Q: What does hybrid DFT (HSE06) give for HgAl2Te4 in I-4?
A: The calculated largest energy gap near the Fermi level is 1.983 eV and the calculated ε(lowest unoccupied) − ε(highest occupied) is 1.983 eV.